Crystal  Symmetry  Case  Functional  Remark  Substitutional energy [eV]
YHOS  P2_1/m  Zr dopant on an Y site (Zr(Y)), 1 out of 8  r²SCAN+D3(BJ)  doubtful: it includes the strain energy of another functional's geometry  2.4
Ca6PdSb2  P-62m  As substituting for Sb, 1 in 6  MACE-MPA-0 (machine-learned potential)  -  -0.1